Computed values

When a (100)-oriented Sc3InN4 surface (space group I4/mmm, no. 139) (slab thickness = 9.0 Å) is calculated with PBEsol, the electron affinity is 2.79 eV.
When a neutral vacant tantalum site in potassium tantalum oxide (space group P4/mmm, no. 123) (30-atom supercell at -1% equibiaxial strain parallel to (001), pure elements as reservoirs) is calculated with PBEsol (remark: doubtful: it includes the strain energy of another functional's geometry), the defect formation energy is 18.42 eV.
We ran SevenNet-l3i5 (machine-learned potential) on a (001)-oriented AuZr2 surface (space group I4/mmm, no. 139) (slab thickness = 22.8 Å) and found that its surface energy is 1.67 J/m2.
We ran SevenNet-0 (machine-learned potential) on a (001)-oriented stannic sulfide surface (space group Fd-3m, no. 227) (slab thickness = 5.3 Å) and found that its surface energy is 0.26 J/m2.
When an iridium atom occupying a ruthenium lattice site in Ru2CoNiAl4 (space group Cmmm, no. 65) (12.5% Ir doping) is calculated with r2SCAN, the lattice constant a is 5.908 Å, the lattice constant b is 11.46 Å, the lattice constant c is 2.949 Å, the mean distance from the doped site to its 14 nearest neighbours is 2.709 Å and the change in volume per atom is 0.095 %.
We ran PBE on Sc4Ti3O12 (space group R-3, no. 148) and found that its energy of formation is -3.25 eV/atom.
We ran PBEsol on a (11-20)-oriented Pb5SeTe4 surface (space group R-3m, no. 166) (slab thickness = 6.8 Å) and found that its mean distance to the nearest neighbour is 3.069 Å, its distance between the film's outermost nuclei is 4.492 Å and its shortest distance between two atoms is 2.931 Å.
We ran PW91 on a (111)-oriented β-cobalt metal surface (slab thickness = 12.0 Å) and found that its density of states within about 0.2 eV of the Fermi level is 0.919 states/eV per atom, its spin polarisation near the Fermi level is -66.52 % and its largest spin moment on one atom is 1.727 μB.
When Mn2NF (space group R-3m, no. 166) is calculated with r2SCAN+rVV10 (remark: not the ground state), the density of states within about 0.4 eV of the Fermi level is 0.358 states/eV per atom, the spin polarisation near the Fermi level is -2.87 % and the largest spin moment on one atom is 3.969 μB.
We ran EAM (force field) on Ta8Co3Ni (space group P422, no. 89) and found that its transverse speed of sound in a polycrystal is 1.824 km/s and its elastic Debye temperature is 244.4 K.
We ran r2SCAN on ScTa2NbRe2 (space group Cm, no. 8) and found that its density of states within about 0.4 eV of the Fermi level is 0.443 states/eV per atom and its energy of mixing from ScNb3Re2 and ScTa3Re2 in the Cm structure is 9.704 meV/atom.
We ran r2SCAN+D4 on CuPt-ordered InGaSb2 (space group R3m) and found that its calculated band gap is 0.00 eV. Measurements on Ga0.5In0.5Sb (alloy, F-43m) find a band gap of 0.34 eV.
When a (010)-oriented Ag2PdO2 surface (space group Immm, no. 71) (slab thickness = 4.6 Å) is calculated with PBEsol (remark: doubtful: it includes the strain energy of another functional's geometry), the surface energy is 1.03 J/m2.
We ran PET-OMat-S (machine-learned potential) on cubic perovskite cesium cadmium tribromide (space group Pm-3m, no. 221) and found that its longitudinal speed of sound in a polycrystal is 2.990 km/s, its transverse speed of sound in a polycrystal is 1.592 km/s and its elastic Debye temperature is 161.1 K.
When the (100) surface of rutile SnO2 (space group P42/mnm) (11.9 Å film) is calculated with rigid-ion Morse (force field), the surface energy is 2.20 J/m2.
We ran PBEsol+D3(BJ) on Se3S (space group Im-3m, no. 229) and found that its bulk modulus is 93 GPa.